First-principles data

[ωB97X-D3(BJ)] gas-phase ligand-exchange reaction SiH2I2 + Al(CH3)3 → SiHI2CH3 + AlH(CH3)2: activation entropy at 298 K and 1 bar relative to the separated reactants on the singlet surface = -188.9 J/(mol K), vibrational zero-point component of Δ‡H on the singlet PES referenced to the separated reactants = 11.6 kJ mol⁻¹
[r²SCAN + T-matrix and Boltzmann transport] diamond cubic Si (space group Fd-3m), interstitial Na, charge +1, no free-carrier scattering, 1e20 defects/cm³ (remark: this method missed its lab check on dopants that give free carriers): κL at 200 K = 183 W/(m·K), κL at 400 K = 83.5 W/(m·K), κL at 600 K = 55.2 W/(m·K)
[r²SCAN+rVV10] wurtzite AlN alloyed with Mg and Ti at 8.33% and 8.33% of the cation sites, respectively, (0001) film at 0% biaxial strain, one quasi-random Al40Mg4Ti4N48 cell, uniform polarization reversal through the layered hexagonal structure: mean anion displacement relative to the cations = 1.145 Å, effective charge per anion over the polarization reversal path = -3.00 e
[DFT-HSE06] zinc blende SiGe (space group No. 216), selenium substituting for silicon (SeSi), an ordered alloy, in its lowest form at each charge (remark: not checked against measurements): principal value of the isotropic elastic dipole tensor, P, for q = +2 and EF = E_VBM (positive = expansive) = 5.1 eV
[DD-RSH-CAM] β-Ga2O3 (space group C2/m), Ce on Ga's site, on the 4i site with 6 O neighbours at a mean 2.00 Å: d_min(Ce–O), q = +1 = 2.13 Å, off-center displacement of Ce (charge state +1) = 0.20 Å, d_min(Ce–O), q = 0 = 2.23 Å, off-center displacement of Ce (charge state 0) = 0.25 Å
[r²SCAN+rVV10] polar orthorhombic (Pca21) ZrO2 with Er on 6.25% of the cation sites and compensating vacancies on 1.56% of the O sites, (111) film at 0% biaxial strain, one quasi-random Zr30Er2O63 cell, single domain, axis 1 the long one and 3 along the polarization as counted from fluorite (remark: not checked against measurements): piezoelectric modulus e33 = -1.43 C/m², piezoelectric modulus e31 = -1.21 C/m², piezoelectric modulus e32 = -1.75 C/m², piezoelectric modulus e15 = -0.16 C/m², piezoelectric modulus e24 = 0.72 C/m²
[DFT-HSE06] 4H-SiC (space group P63mc), Al on Si's site, 4H polytype, charge 0, spin 1/2, on the hexagonal site of Si, about C1 symmetry, nucleus: C with 4 Si at 1.89 to 1.90 Å, 6.07 Å from the atom with the most spin (remark: the cell is far too small for this state; sensitive to the k-mesh): N↑ − N↓ in the atom's Voronoi cell = 0.049 electrons, local s-channel spin population (PAW-sphere projection) = 0.002 electrons, p contribution to the site's PAW-sphere spin magnetisation = 0.031 electrons
[RPBE//rev-vdW-DF2] reaction Ru(C6H6)(chd)* → Ru(cyclo[CCHCHCHCHCH])(chd)* + H* on Ru(0001) precovered with 3.8 CO per nm², 1.59 nm² cell, chd: 1,3-cyclohexadiene (remark: the reactant is unbound in this method, so this means little): activation energy (Ea) relative to the adsorbed reactant state = 0.67 eV
[r²SCAN+rVV10 on r²SCAN geometries] Cu (space group Fm-3m), cleavage through a sheet of In on Cu sites in the (111) plane, 4.52 In per nm² or 1 per 4 primitive cells of the plane, neutral cell, cut between atomic planes 2.06 Å apart (remark: the same calculation in r2SCAN missed its lab check): relaxed ΔW_sep per In atom (bulk-to-surface E_seg, negative if embrittling) = -1.34 eV, relative change in relaxed cleavage energy compared with the pristine crystal = -26.1 %
[r²SCAN on PBEsol geometries] W (wolfram) (space group No. 229), F_i at the ⟨100⟩ edge dislocation, Burgers vector ⟨100⟩, line along ⟨011⟩, glide plane (011), one defect per 8.9 Å of line (remark: this method missed its lab check): binding energy to the dislocation (positive = attractive) = 5.07 eV
[optB86b-vdW] 6-layer stack of InSe in AbbA BccB AbbA BccB AbbA BccB stacking, sites lettered from the bottom, anions in capitals (remark: not checked against measurements): interplanar spacing across the van der Waals gap between layers 1 and 2 from the bottom = 3.012 Å, interplanar spacing across the van der Waals gap between layers 2 and 3 from the bottom = 3.007 Å, interplanar spacing across the van der Waals gap between layers 3 and 4 from the bottom = 3.005 Å, interplanar spacing across the van der Waals gap between layers 4 and 5 from the bottom = 3.007 Å, interplanar spacing across the van der Waals gap between layers 5 and 6 from the bottom = 3.014 Å
[r²SCAN with semicore states] amorphous In-Ga oxide (In:Ga = 2:1), O atom (bonded to 1 In and 2 Ga at 1.83 to 2.19 Å), defect-free, quenched sample 1 (remark: such values missed their lab check; a learned potential made the glass): ¹⁷O quadrupole coupling constant (C_Q) = 6.69 MHz
[PBEsol on r²SCAN+rVV10 geometries] Al on the Zn site at the 180° domain boundary on the (21-30) plane in wurtzite ZnO, an IDB* with a kink every 2½ cells, whose step moves those kinks, charge +1, one defect per 89 Å² of wall (remark: not checked against measurements): domain-wall motion barrier without the defect, for the same wall area = 0.482 eV
[DFT-PBEsol] Sr-doped tetragonal (P42/nmc) Hf0.5Zr0.5O2 with Sr on 6.25% of cation sites and compensating vacancies on 3.12% of O sites, clamped to the polar phase's (001) plane at -2% biaxial strain, in its own lowest orientation, one quasi-random Hf15Zr15Sr2O62 cell (remark: not checked against measurements; the tetragonal cell is distorted, and is tetragonal only on average): pseudocubic lattice parameter, shortest axis = 4.939 Å, intermediate-length cell edge in the pseudocubic setting = 5.160 Å, pseudocubic long-axis length = 5.207 Å
[ωB97M-V/C-PCM//B3LYP-D4] Si-N bond scission by aqueous HCl in Si(NH2)3-NHSiH3 (a model cluster for Si3N4), 3 further explicit waters, etchant at 1 mol/L, its parts already together, an alternative to the lowest path found, direct path with no adduct (remark: this method missed its lab check; ωB97M-V's Si-N barriers are far below those from measured etch rates): activation free energy at 25 °C (largest rise from the reactants or any earlier minimum) = 146.1 kJ mol⁻¹
[DFT (LDA)] wurtzite GaN alloyed with Be and Sn at 16.7% and 16.7% of the cation sites, respectively, stress-free, one quasi-random Ga32Be8Sn8N48 cell (remark: not checked against measurements): thickness coupling coefficient kt² = 2.2 %
[CCSD(T)//ωB97X-D3(BJ)] the gas-phase dissociative ionization e⁻ + BiCl2 → BiCl + Cl⁺ + 2 e⁻ (remark: not checked against measurements): thermodynamic energy threshold E_thr at 0 K = 15.55 eV
[PBEsol on HSE06 geometries] α-quartz SiO2 (space group P3221), As on Si's site next to B on Si's site, charge +1, spin 1/2, about C1 symmetry, nucleus: O with 1 B at 1.49 Å and 1 Si at 1.70 Å, with the most spin (remark: HSE06, which gave the structure, may spread the hole too far): ¹⁷O isotropic hyperfine coupling constant = -21.9 MHz, anisotropic part b of the ¹⁷O hyperfine interaction (A∥ = a_iso + 2b) = -68.2 MHz, quadrupolar coupling constant χ of oxygen-17 = 7.09 MHz, N↑ − N↓ in the atom's Voronoi cell = 0.432 electrons
[PBE0-D3(BJ)/SMD//B3LYP-D4] HF-induced splitting of Ga(OH)2(H2O)-AsH2 (GaAs model cluster) at its Ga–As bond under aqueous conditions, 3 further explicit waters, etchant at 1 mol/L, a path on which the metal first binds the new group (remark: this method missed its lab check; the metal has fewer neighbors than in many solids, so may react far more easily than its film; the metal may hold too few waters; ωB97M-V's barriers on metals are below measured ones): activation free energy at 25 °C (largest rise from the reactants or any earlier minimum) = 70.8 kJ mol⁻¹, log10 k (Eyring, per bond, k in s⁻¹, 25 °C, 1 M etchant) = 0.4
[ωB97X-D3(BJ)] gaseous SnClI2, name: chlorodiiodotin: Sn–Cl distance = 2.327 Å, r(Sn-I) (center to ligand) = 2.645 Å, bond angle ∠(Cl–Sn–I) = 107 deg, ∠I–Sn–I = 110 deg
[scalar-relativistic Hartree-Fock] Hf–Pt pair (neutral atoms, isolated), lowest electronic state found, spin-unrestricted (remark: unlike r2SCAN's): difference between the numbers of majority- and minority-spin electrons at 0.45 Å = 0.00, difference between the numbers of majority- and minority-spin electrons at 0.8 Å = 4, difference between the numbers of majority- and minority-spin electrons at 1.2 Å = 4, difference between the numbers of majority- and minority-spin electrons at 1.5 Å = 2, difference between the numbers of majority- and minority-spin electrons at 1.6 Å = 2, difference between the numbers of majority- and minority-spin electrons at 1.8 Å = 2
[DFT-PBEsol] Si-doped wurtzite AlN with Si on 6.25% of cation sites and charge-compensating vacancies on 2.08% of cation sites, (0001) film at +1% biaxial strain, one quasi-random Al44Si3N48 cell (remark: not checked against measurements): static dielectric constant in the c-plane, strain-clamped = 8.61, static relative permittivity εr along c at constant strain = 10.23
[r²SCAN+rVV10] otherwise clean Si(001) 2×1 surface with one Sn atom in the nearest equivalent outermost-layer site not bonded to the site, reaction Cl* + H* → HCl(g) (recombinative desorption) at the two atoms of one dimer (Si-Cl and Si-H), 2.36 nm² cell (remark: this method missed its lab check on barriers; no saddle was found): activation energy = 2.88 eV
[harmonic transition-state theory on r²SCAN+rVV10//rev-vdW-DF2] Hf(NH)Cl3* dissociation to HfNCl3* + H* on the HfN(100) surface exposing both Hf and N (remark: the same calculation in rev-vdW-DF2 missed its lab check on barriers; the program warned about an electronic state): lg(k_fwd/s⁻¹) at 200 °C = -5.3, lg(k_fwd/s⁻¹) at 300 °C = -2.1, lg(k_fwd/s⁻¹) at 400 °C = 0.1, log10(k_rev/s⁻¹) at 300 °C, per site at unit coverages = -1.7
[ωB97M-V] gas-phase reaction MoHBr3 → MoBr2 + HBr (remark: not checked against measurements; unsure, as CCSD(T) disagrees; spin-contaminated; the products need a change of spin): ΔH‡_298K for a single step = 235.8 kJ mol⁻¹, ΔG^‡ for one step at 298 K, 1 bar = 228 kJ mol⁻¹, ΔG^‡ for one step at 500 K, 1 bar = 223 kJ mol⁻¹, ΔG^‡ for one step at 700 K, 1 bar = 219 kJ mol⁻¹, ΔS^‡ for one step at 298 K, 1 bar = 28 J/(mol K)
[r²SCAN on r²SCAN+rVV10 geometries] clean α-Al2O3(0001) surface, intact adsorbed NF3, coverage 0.73 per nm² (remark: at best metastable, as a reacted form is lower): ΔE_vac relative to the adsorbate-free surface = -0.29 eV
[DFT-PBEsol] w-Al0.67Sc0.33N:B with B at 8.33% of cation sites, stress-free, one quasi-random Al28Sc16B4N48 cell, single domain (remark: the same calculation in r2SCAN+rVV10 missed its lab check): piezoelectric charge coefficient (d33) = 27.7 pm/V, piezoelectric charge coefficient (d31) = -9.8 pm/V, piezoelectric charge coefficient (d15) = -2.7 pm/V, effective piezoelectric coefficient d33,f of a clamped film along c = 13.70 pm/V
[ωB97M-V//ωB97X-D3(BJ)] gas-phase cleavage of the parent ion CCl2⁺ into the fragment ion CCl⁺ and atomic Cl (remark: not checked against measurements): dissociation energy at 0 K = 2.98 eV
[RPBE on r²SCAN geometries] NiAl (nickel monoaluminide) (space group No. 221), nickel vacancy (V_Ni) diffusion, self-diffusion (remark: not checked against measurements; an upper bound; activation energies built on it missed their lab check): Em (3D) = 2.43 eV
[r²SCAN+rVV10] AlN(0001), with NH2 on three in four of the top Al atoms and NH3 on the rest, reaction AcOH → C2H3O2* + H* (AcOH = acetic acid), 1.00 nm² cell (remark: this method missed its lab check on barriers; the polar slab has an unscreened field): ΔE‡ (from the adsorbed state) = 0.00 eV, transition-state level, with the zero of energy at the separated reactants = -0.63 eV
[r²SCAN-D4//ωB97X-D3(BJ)] reaction intermediate of ZnCl2 + BH3 → ZnHCl + BH2Cl (ligand exchange, gas phase), singlet, with both the old and the new bonds (remark: not checked against measurements): H(298 K) − ΣH(free reactants, 298 K) = -71.9 kJ mol⁻¹
[DFT-r2SCAN] amorphous In-Ga-Zn oxide (In:Ga:Zn = 1:3:2), O atom (bonded to 2 In and 1 Ga at 1.82 to 2.23 Å), defect-free, quenched sample 3 (remark: such values missed their lab check; a learned potential made the glass): ¹⁷O quadrupole coupling constant (C_Q) = 3.99 MHz, ηQ = 0.62